Simulation summary

| crystal | space group | system | theory | remark | result |
|---|---|---|---|---|---|
| HfZrO4 | Pc | W on Hf's site next to interstitial H, polar orthorhombic phase, Hf and Zr in alternate (001) planes, charge -1, spin 1, about C1 symmetry, nucleus: Zr with 7 O at 2.04 to 2.26 Å, 3.41 Å from the atom with the most spin | DD-PBE0 on HSE06 geometries | hardly checked against measurements for such a metal; the isotropic part is numerically unsure by about 3 MHz; the isotropic part lacks core polarization | a_iso(⁹¹Zr) -7.07 MHz |
| reaction Ru(EtCp)2* → Ru(cyclo[C(CH2CH2)CHCHCHCH])(EtCp)* + H* on Al/Ru-terminated RuAl(110) | - | - | harmonic transition-state theory on rev-vdW-DF2 | this method missed its lab check on barriers | log10 of the forward rate constant in s⁻¹ at 200 °C 6.2; log10 of the forward rate constant in s⁻¹ at 300 °C 7.2; log10 of the forward rate constant in s⁻¹ at 400 °C 8.0; reactive sticking coefficient at 300 °C (log10) -0.1 |